Relaxed structures from a DFT study of Cr at the Σ11 (113)[1-10] symmetric tilt grain boundary in bcc Mo

They can include metastable forms and reference structures, such as a clean host or a free molecule. Learned potentials proposed many of the starting structures, and made any amorphous part.

A slab (CrMo167, net moment 0.1 μB), relaxed in r2SCAN with the first 24 atoms held:
168
Lattice="6.6838 7.3892 0 -6.6838 7.3892 0 0 0 38.97" pbc="T T F"
Mo -5.569 8.437 18.043
Mo -1.113 8.437 18.043
Mo 3.343 8.437 18.043
Mo 1.115 3.625 18.766
Mo -1.113 11.015 18.766
Mo 3.343 11.015 18.766
Mo -3.341 6.361 18.899
Mo 1.115 6.361 18.899
Mo 5.571 6.361 18.899
Mo -1.113 4.411 20.211
Mo 3.343 4.411 20.211
Mo -5.569 7.198 20.186
Mo -1.113 7.197 20.186
Mo 3.343 7.198 20.186
Mo 1.115 11.8 20.211
Mo -1.113 1.77 20.384
Mo -3.341 9.159 20.384
Mo 1.115 9.159 20.384
Mo -3.341 6.44 21.475
Mo 1.115 6.44 21.475
Mo 5.571 6.44 21.475
Mo -3.341 3.725 21.682
Mo 1.115 3.724 21.682
Mo -1.113 11.114 21.682
Mo -3.343 7.728 6.513
Mo 1.113 7.728 6.513
Mo 5.569 7.728 6.513
Mo -1.115 2.902 6.933
Mo -3.343 10.291 6.933
Mo 1.113 10.291 6.933
Mo -1.114 5.601 7.366
Mo 3.342 5.601 7.366
Mo 1.114 12.99 7.366
Mo -5.57 8.327 7.699
Mo -1.114 8.327 7.699
Mo 3.342 8.327 7.699
Mo 1.115 3.621 8.156
Mo -1.113 11.01 8.157
Mo 3.343 11.01 8.157
Mo -3.341 6.35 8.604
Mo 1.115 6.351 8.604
Mo 5.57 6.35 8.604
Mo -1.112 1.692 9.157
Mo -3.34 9.081 9.157
Mo 1.116 9.081 9.157
Mo -1.112 4.372 9.605
Mo 3.344 4.372 9.605
Mo 1.116 11.762 9.605
Mo -5.568 7.044 10.102
Mo -1.113 7.044 10.102
Mo 3.343 7.044 10.102
Mo 1.115 2.325 10.552
Mo -1.112 9.714 10.552
Mo 3.343 9.714 10.552
Mo -3.341 4.999 11.035
Mo 1.115 4.999 11.035
Mo -1.113 12.388 11.035
Mo -3.341 7.68 11.515
Mo 1.115 7.68 11.515
Mo 5.57 7.68 11.515
Mo -1.113 2.985 12.008
Mo -3.341 10.374 12.008
Mo 1.115 10.374 12.008
Mo -1.113 5.664 12.465
Mo 3.342 5.664 12.465
Mo 1.114 13.053 12.465
Mo -5.569 8.36 12.944
Mo -1.113 8.36 12.944
Mo 3.343 8.36 12.944
Mo 1.115 3.65 13.4
Mo -1.113 11.039 13.4
Mo 3.343 11.039 13.4
Mo -3.341 6.343 13.88
Mo 1.115 6.343 13.88
Mo 5.571 6.343 13.88
Mo -1.113 1.651 14.368
Mo -3.341 9.04 14.368
Mo 1.115 9.04 14.368
Mo -1.113 4.322 14.841
Mo 3.343 4.322 14.841
Mo 1.115 11.711 14.841
Mo -5.569 6.999 15.293
Mo -1.113 6.999 15.293
Mo 3.343 6.999 15.293
Mo 1.115 2.323 15.811
Mo -1.113 9.712 15.811
Mo 3.343 9.712 15.811
Mo -3.342 4.943 16.243
Mo 1.114 4.943 16.243
Mo -1.114 12.332 16.243
Mo -3.341 7.697 16.695
Mo 1.115 7.696 16.695
Mo 5.57 7.696 16.695
Mo -1.114 2.978 17.334
Mo -3.342 10.368 17.333
Mo 1.114 10.368 17.334
Mo -1.113 5.626 17.643
Mo 3.343 5.626 17.643
Mo 1.115 13.016 17.643
Mo -5.568 8.527 22.312
Mo -1.113 8.527 22.311
Mo 3.344 8.527 22.311
Mo -1.113 5.727 22.774
Mo 3.341 5.727 22.774
Mo 1.114 13.117 22.773
Mo -1.113 3.087 23.092
Mo -3.341 10.477 23.092
Mo 1.115 10.477 23.093
Mo -3.341 7.812 23.676
Mo 1.115 7.812 23.676
Mo 5.571 7.812 23.676
Mo -3.34 5.069 24.158
Mo 1.115 5.067 24.163
Mo -1.114 12.459 24.158
Mo 1.116 2.425 24.595
Mo -1.113 9.816 24.592
Mo 3.344 9.816 24.592
Mo -5.568 7.113 25.098
Mo -1.112 7.113 25.099
Mo 3.344 7.113 25.099
Mo -1.113 4.419 25.575
Mo 3.342 4.419 25.575
Mo 1.114 11.809 25.571
Mo -1.108 1.759 26.015
Mo -3.344 9.148 26.015
Mo 1.116 9.146 26.012
Mo 1.116 6.449 26.492
Mo -3.343 6.45 26.491
Mo 5.574 6.45 26.49
Mo -3.338 3.764 26.968
Mo 1.116 3.758 26.989
Mo -1.114 11.153 26.968
Mo -5.568 8.471 27.473
Mo -1.115 8.458 27.456
Mo 3.347 8.458 27.456
Mo -1.112 5.779 27.941
Mo 3.344 5.779 27.941
Mo 1.116 13.171 27.936
Mo -1.09 3.098 28.419
Mo -3.362 10.487 28.419
Mo 1.116 10.494 28.408
Mo -3.354 7.838 28.863
Mo 1.117 7.825 28.863
Mo 5.587 7.838 28.863
Mo 1.116 5.131 29.357
Mo -3.339 5.154 29.357
Mo -1.113 12.544 29.357
Cr 1.116 2.497 29.813
Mo -1.115 9.859 29.803
Mo 3.346 9.859 29.803
Mo -5.569 7.152 30.339
Mo -1.112 7.127 30.357
Mo 3.341 7.127 30.357
Mo -1.109 4.391 30.79
Mo 3.338 4.39 30.789
Mo 1.115 11.789 30.806
Mo -1.1 1.727 31.233
Mo -3.353 9.116 31.234
Mo 1.115 9.105 31.263
Mo -3.342 6.38 31.585
Mo 1.115 6.379 31.585
Mo 5.572 6.38 31.585
Mo 1.115 3.638 31.967
Mo -1.115 11.065 32.025
Mo 3.344 11.065 32.025
Mo -5.569 8.53 32.41
Mo -1.123 8.52 32.446
Mo 3.351 8.52 32.447

A slab (CrMo167), relaxed in r2SCAN with the first 24 atoms held:
168
Lattice="6.6838 7.3892 0 -6.6838 7.3892 0 0 0 38.97" pbc="T T F"
Mo -5.569 8.437 18.043
Mo -1.113 8.437 18.043
Mo 3.343 8.437 18.043
Mo 1.115 3.625 18.766
Mo -1.113 11.015 18.766
Mo 3.343 11.015 18.766
Mo -3.341 6.361 18.899
Mo 1.115 6.361 18.899
Mo 5.571 6.361 18.899
Mo -1.113 4.411 20.211
Mo 3.343 4.411 20.211
Mo -5.569 7.198 20.186
Mo -1.113 7.197 20.186
Mo 3.343 7.198 20.186
Mo 1.115 11.8 20.211
Mo -1.113 1.77 20.384
Mo -3.341 9.159 20.384
Mo 1.115 9.159 20.384
Mo -3.341 6.44 21.475
Mo 1.115 6.44 21.475
Mo 5.571 6.44 21.475
Mo -3.341 3.725 21.682
Mo 1.115 3.724 21.682
Mo -1.113 11.114 21.682
Mo -3.343 7.728 6.513
Mo 1.113 7.728 6.513
Mo 5.569 7.728 6.513
Mo -1.116 2.902 6.932
Mo -3.344 10.291 6.932
Mo 1.112 10.291 6.932
Mo -1.115 5.601 7.366
Mo 3.341 5.6 7.366
Mo 1.113 12.99 7.366
Mo -5.57 8.327 7.699
Mo -1.114 8.327 7.699
Mo 3.342 8.327 7.699
Mo 1.114 3.621 8.156
Mo -1.114 11.01 8.156
Mo 3.342 11.01 8.156
Mo -3.342 6.35 8.604
Mo 1.114 6.35 8.604
Mo 5.57 6.35 8.604
Mo -1.113 1.691 9.157
Mo -3.341 9.081 9.157
Mo 1.115 9.081 9.157
Mo -1.112 4.372 9.605
Mo 3.344 4.372 9.605
Mo 1.116 11.762 9.605
Mo -5.569 7.044 10.102
Mo -1.113 7.044 10.102
Mo 3.343 7.044 10.102
Mo 1.115 2.325 10.552
Mo -1.113 9.714 10.552
Mo 3.343 9.714 10.552
Mo -3.341 4.999 11.034
Mo 1.115 4.999 11.034
Mo -1.113 12.388 11.034
Mo -3.342 7.68 11.515
Mo 1.114 7.679 11.515
Mo 5.57 7.679 11.515
Mo -1.113 2.985 12.008
Mo -3.341 10.374 12.008
Mo 1.115 10.374 12.008
Mo -1.114 5.664 12.464
Mo 3.342 5.664 12.464
Mo 1.114 13.053 12.464
Mo -5.569 8.36 12.944
Mo -1.113 8.36 12.944
Mo 3.343 8.36 12.944
Mo 1.114 3.65 13.4
Mo -1.114 11.039 13.4
Mo 3.342 11.039 13.4
Mo -3.341 6.343 13.88
Mo 1.115 6.343 13.88
Mo 5.571 6.343 13.88
Mo -1.113 1.651 14.368
Mo -3.341 9.04 14.368
Mo 1.115 9.04 14.368
Mo -1.113 4.321 14.841
Mo 3.342 4.321 14.841
Mo 1.114 11.711 14.841
Mo -5.569 6.999 15.293
Mo -1.113 6.999 15.293
Mo 3.343 6.999 15.293
Mo 1.115 2.323 15.811
Mo -1.113 9.712 15.811
Mo 3.343 9.712 15.811
Mo -3.342 4.943 16.243
Mo 1.114 4.943 16.243
Mo -1.114 12.332 16.243
Mo -3.342 7.697 16.695
Mo 1.115 7.696 16.695
Mo 5.57 7.696 16.695
Mo -1.114 2.978 17.334
Mo -3.342 10.368 17.334
Mo 1.114 10.367 17.334
Mo -1.113 5.626 17.642
Mo 3.343 5.626 17.642
Mo 1.115 13.016 17.642
Mo -5.568 8.527 22.314
Mo -1.112 8.528 22.313
Mo 3.343 8.527 22.314
Mo -1.113 5.727 22.771
Mo 3.342 5.726 22.773
Mo 1.114 13.116 22.773
Mo -1.113 3.087 23.096
Mo -3.341 10.477 23.096
Mo 1.115 10.477 23.097
Mo -3.341 7.813 23.675
Mo 1.115 7.813 23.676
Mo 5.571 7.81 23.678
Mo -3.341 5.069 24.162
Mo 1.115 5.069 24.163
Mo -1.113 12.458 24.163
Mo 1.116 2.428 24.592
Mo -1.112 9.817 24.595
Mo 3.343 9.818 24.592
Mo -5.569 7.113 25.101
Mo -1.112 7.114 25.098
Mo 3.344 7.113 25.101
Mo -1.113 4.422 25.575
Mo 3.344 4.421 25.577
Mo 1.114 11.811 25.577
Mo -1.112 1.758 26.018
Mo -3.341 9.147 26.019
Mo 1.116 9.147 26.019
Mo 5.572 6.45 26.493
Mo -3.337 6.454 26.489
Mo 1.113 6.454 26.489
Mo -3.341 3.762 26.975
Mo 1.116 3.763 26.976
Mo -1.112 11.15 26.983
Mo -5.57 8.461 27.459
Mo -1.112 8.458 27.465
Mo 3.346 8.461 27.459
Mo -1.112 5.78 27.935
Mo 3.344 5.778 27.945
Mo 1.116 13.167 27.945
Mo -1.112 3.111 28.414
Mo -3.339 10.496 28.418
Mo 1.115 10.496 28.417
Mo -3.327 7.82 28.872
Mo 1.104 7.819 28.871
Mo 5.572 7.83 28.871
Mo -3.324 5.161 29.353
Mo 1.101 5.16 29.353
Mo -1.112 12.536 29.355
Mo 1.117 2.483 29.829
Mo 3.343 9.873 29.829
Mo -1.112 9.841 29.859
Cr -1.113 7.126 30.25
Mo -5.575 7.125 30.351
Mo 3.348 7.125 30.351
Mo 3.346 4.411 30.82
Mo -1.113 4.451 30.815
Mo 1.111 11.8 30.82
Mo -3.335 9.059 31.238
Mo 1.108 9.06 31.238
Mo -1.113 1.707 31.263
Mo 5.571 6.403 31.625
Mo -3.313 6.451 31.615
Mo 1.085 6.451 31.616
Mo -3.346 3.719 32.019
Mo 1.119 3.72 32.019
Mo -1.113 11.127 32.001
Mo -1.113 8.05 32.306
Mo -5.552 8.457 32.441
Mo 3.325 8.458 32.44

A slab (CrMo167, net moment 0.7 μB), relaxed in r2SCAN with the first 24 atoms held:
168
Lattice="6.6838 7.3892 0 -6.6838 7.3892 0 0 0 38.97" pbc="T T F"
Mo -5.569 8.437 18.043
Mo -1.113 8.437 18.043
Mo 3.343 8.437 18.043
Mo 1.115 3.625 18.766
Mo -1.113 11.015 18.766
Mo 3.343 11.015 18.766
Mo -3.341 6.361 18.899
Mo 1.115 6.361 18.899
Mo 5.571 6.361 18.899
Mo -1.113 4.411 20.211
Mo 3.343 4.411 20.211
Mo -5.569 7.198 20.186
Mo -1.113 7.197 20.186
Mo 3.343 7.198 20.186
Mo 1.115 11.8 20.211
Mo -1.113 1.77 20.384
Mo -3.341 9.159 20.384
Mo 1.115 9.159 20.384
Mo -3.341 6.44 21.475
Mo 1.115 6.44 21.475
Mo 5.571 6.44 21.475
Mo -3.341 3.725 21.682
Mo 1.115 3.724 21.682
Mo -1.113 11.114 21.682
Mo -3.343 7.728 6.513
Mo 1.113 7.728 6.513
Mo 5.569 7.728 6.513
Mo -1.115 2.901 6.932
Mo -3.343 10.29 6.932
Mo 1.113 10.29 6.932
Mo -1.115 5.6 7.366
Mo 3.341 5.6 7.366
Mo 1.113 12.989 7.366
Mo -5.57 8.326 7.699
Mo -1.114 8.326 7.699
Mo 3.342 8.326 7.699
Mo 1.114 3.62 8.156
Mo -1.113 11.01 8.156
Mo 3.342 11.01 8.156
Mo -3.342 6.35 8.604
Mo 1.114 6.35 8.604
Mo 5.57 6.35 8.604
Mo -1.112 1.691 9.157
Mo -3.34 9.081 9.157
Mo 1.116 9.081 9.157
Mo -1.112 4.372 9.605
Mo 3.344 4.372 9.605
Mo 1.116 11.761 9.605
Mo -5.569 7.043 10.102
Mo -1.113 7.043 10.102
Mo 3.343 7.043 10.102
Mo 1.115 2.325 10.552
Mo -1.113 9.714 10.552
Mo 3.343 9.714 10.552
Mo -3.341 4.999 11.035
Mo 1.115 4.999 11.035
Mo -1.113 12.388 11.035
Mo -3.342 7.679 11.515
Mo 1.114 7.679 11.515
Mo 5.57 7.679 11.515
Mo -1.113 2.985 12.008
Mo -3.341 10.374 12.008
Mo 1.115 10.374 12.008
Mo -1.114 5.663 12.465
Mo 3.342 5.663 12.465
Mo 1.114 13.053 12.465
Mo -5.569 8.36 12.944
Mo -1.113 8.36 12.944
Mo 3.343 8.36 12.944
Mo 1.115 3.65 13.4
Mo -1.113 11.039 13.4
Mo 3.343 11.039 13.4
Mo -3.341 6.343 13.88
Mo 1.115 6.343 13.88
Mo 5.571 6.343 13.88
Mo -1.113 1.651 14.368
Mo -3.341 9.04 14.368
Mo 1.115 9.04 14.368
Mo -1.113 4.322 14.841
Mo 3.343 4.322 14.841
Mo 1.115 11.711 14.841
Mo -5.569 6.999 15.293
Mo -1.113 6.999 15.293
Mo 3.343 6.999 15.293
Mo 1.115 2.323 15.811
Mo -1.113 9.712 15.811
Mo 3.343 9.712 15.811
Mo -3.342 4.943 16.244
Mo 1.114 4.943 16.244
Mo -1.114 12.332 16.243
Mo -3.341 7.697 16.695
Mo 1.114 7.697 16.695
Mo 5.57 7.696 16.695
Mo -1.114 2.978 17.334
Mo -3.342 10.368 17.333
Mo 1.114 10.368 17.334
Mo -1.113 5.626 17.643
Mo 3.343 5.626 17.643
Mo 1.115 13.016 17.643
Mo -5.568 8.527 22.312
Mo -1.112 8.527 22.313
Mo 3.343 8.527 22.312
Mo -1.113 5.728 22.772
Mo 3.342 5.727 22.774
Mo 1.114 13.116 22.774
Mo -1.113 3.087 23.095
Mo -3.341 10.477 23.093
Mo 1.115 10.478 23.093
Mo -3.341 7.813 23.676
Mo 1.115 7.813 23.676
Mo 5.571 7.812 23.673
Mo -3.341 5.07 24.158
Mo 1.116 5.071 24.158
Mo -1.113 12.459 24.16
Mo 1.115 2.428 24.593
Mo -1.112 9.818 24.593
Mo 3.344 9.817 24.593
Mo -5.569 7.114 25.101
Mo -1.112 7.112 25.103
Mo 3.344 7.114 25.101
Mo -1.113 4.423 25.569
Mo 3.342 4.421 25.576
Mo 1.115 11.81 25.576
Mo -1.112 1.759 26.017
Mo -3.34 9.148 26.014
Mo 1.116 9.148 26.014
Mo -3.339 6.45 26.494
Mo 1.115 6.45 26.494
Mo 5.571 6.452 26.493
Mo -3.34 3.766 26.968
Mo 1.116 3.766 26.968
Mo -1.112 11.156 26.976
Mo -5.565 8.457 27.46
Mo -1.112 8.46 27.457
Mo 3.34 8.457 27.46
Mo 3.343 5.782 27.947
Mo 1.116 13.171 27.947
Mo -1.112 5.776 27.951
Mo -1.112 3.106 28.395
Mo -3.342 10.497 28.418
Mo 1.118 10.497 28.417
Mo -3.34 7.831 28.869
Mo 1.117 7.831 28.869
Mo 5.572 7.826 28.87
Mo -3.331 5.154 29.363
Mo 1.107 5.155 29.363
Mo -1.112 12.549 29.365
Mo 1.098 2.479 29.808
Mo -1.112 9.861 29.816
Mo 3.362 9.868 29.808
Mo -5.564 7.13 30.37
Mo -1.113 7.138 30.354
Mo 3.338 7.13 30.37
Cr -1.114 4.382 30.773
Mo 3.334 4.398 30.822
Mo 1.123 11.787 30.822
Mo -1.113 1.724 31.26
Mo -3.35 9.115 31.271
Mo 1.125 9.115 31.271
Mo -3.308 6.364 31.584
Mo 1.082 6.364 31.584
Mo 5.571 6.383 31.601
Mo -3.316 3.679 32.023
Mo 1.089 3.679 32.023
Mo -1.113 11.068 32.038
Mo -5.575 8.534 32.457
Mo -1.114 8.524 32.457
Mo 3.348 8.534 32.457
